| crystal | symmetry | case | functional | remark | result |
|---|---|---|---|---|---|
| CrWN2 | P-6m2 | - | PET-OMat-S (machine-learned potential) | not the ground state | volume 9.6 Å³ per atom |
| ordered HgS0.2Se0.8 | I-4m2 | - | PET-OMAD-S (machine-learned potential) | - | elastic constant C44 21.10 GPa; Poisson's ratio (Hill average) 0.378; longitudinal speed of sound in a polycrystal 2.946 km/s; transverse speed of sound in a polycrystal 1.303 km/s; elastic Debye temperature 144.0 K |
| ordered Cd0.25Zn0.75O | Cm | uniaxial strain ε = +2% along [100] | PBE | - | volume 13.6 Å³ per atom |
| HfNb2TiO8 | Pm | uniaxial strain ε = -2.4% along [100] | r2SCAN | - | lattice constant a 4.684 Å; lattice constant b 3.049 Å; lattice constant c 9.729 Å; density 6.455 g/cm³; mean distance to the nearest neighbour 1.991 Å; shortest distance from Ti to its first shell of neighbours 1.946 Å |
| NaCuSe | P4/nmm | - | r2SCAN+rVV10 | - | formation energy -0.71 eV per atom |
| ScLaBiFeO6 | R3 | uniaxial strain ε = +0.75% along [0001] | PBEsol | not the ground state | calculated band gap 0.81 eV |
| ordered Mg0.75Zn0.25O | Pm-3m | - | PBE | without LO-TO splitting | highest zone-center phonon 506 cm⁻¹ |
| NbW3 | Cmmm | -1.5% (001) biaxial strain | MACE-MPA-0 (machine-learned potential) | - | energy relative to the unstrained cell 12.26 meV/atom; mean in-plane stress, positive in tension -8.146 GPa |
| SnCdS2 | P4mm | on the lattice of SnMgS2 | rev-vdW-DF2 | - | density of states within about 0.2 eV of the Fermi level 0.106 states/eV per atom |
| SiCO4 | P63mc | - | SevenNet-0+D3(BJ) (machine-learned potential) | - | volume 13.6 Å³ per atom |
| Li4SrSe2Br2 | P4/mmm | uniaxial strain ε = +1.5% along [110] | PW91 | - | hole mass (harmonic mean over directions) 0.850 m_e |
| Mg3P | Pm-3m | - | r2SCAN | doubtful | mean Fermi velocity 8.793 10⁵ m/s |